Computed values

HSE06+D3(BJ) gives an O vacancy near the a-Al₂O₃/monolayer-MoS₂ interface (distance to interface 1 = 5.2 Å, in a-Al₂O₃, Al coordination number 3) (remark: one site in one model; shallow levels aren't counted; a lower structure may be missing) a q (stable for all E_F in the 1L-MoS₂ gap) of 2 e.